Calculated properties

Ca$_{4}$Ir$_{4}$SO$_{13}$ (space group No. 1), dopant pair: middle
functional: r²SCAN
remark: doubtful: the reference from which the result counts may be unsound
interaction energy of the pair (negative for attraction): -0.393 eV

IrSn4 (space group P4/nbm), (100) surface, 9.5 Å film
functional: PBEsol
work function: 4.29 eV

TaTi$_{7}$Ru$_{6}$Cu$_{2}$ (space group No. 8), near pair
functional: PET-MAD-S 1.6 (machine-learned potential)
interaction energy of the pair (negative for attraction): -0.001 eV

A15 Nb$_{3}$Pt
functional: r²SCAN
density of states within about 0.4 eV of the Fermi level: 1.062 states/eV per atom